Simulation summary

r2SCAN predicts that Ru₂Sb₃Te (Pm) has a V/N of 22.1 Å³ per atom.

r2SCAN gives Cr₃Ni (Pm-3n) a V/N of 12.2 Å³ per atom.

r2SCAN+rVV10 predicts that Cu₂HgSnTe₂Se₂ (Fmm2) has a V/N of 27.0 Å³ per atom.

r2SCAN gives BaIr₂Ga₂ (Fddd) a V/N of 21.6 Å³ per atom.

r2SCAN predicts that Chevrel phase ErMo₆S₈ has a V/N of 18.1 Å³ per atom.

r2SCAN predicts that Cs₂CuH₅ (I4mm) has a V/N of 21.8 Å³ per atom.

r2SCAN+rVV10 predicts that C₁₄H₁₈N₄O₄ (P2₁/c) has a V/N of 8.4 Å³ per atom.

r2SCAN predicts that Sc₃RhIn₃Sn₂ (P-62m) has a V/N of 21.9 Å³ per atom.

r2SCAN gives BaMnGa3 (Pm-3m) a V/N of 22.4 Å³ per atom.

r2SCAN gives Ni₃RuPt (P-1) a V/N of 12.3 Å³ per atom.

r2SCAN gives Mg₅Ag₃ (I4/mcm) a V/N of 19.3 Å³ per atom.

r2SCAN+rVV10 gives CsTlThTe₃ (P2₁/m) a V/N of 41.3 Å³ per atom.

r2SCAN+rVV10 gives K₄SnSiS₆ (P1) a V/N of 28.0 Å³ per atom.

r2SCAN gives CrFeB (Pnma) a V/N of 9.3 Å³ per atom.

r2SCAN predicts that CeO(SeO₄) (C2/c) has a V/N of 17.3 Å³ per atom.

r2SCAN+U gives double perovskite Sr₂FeIrO₆ (P2₁/c) a V/N of 12.2 Å³ per atom.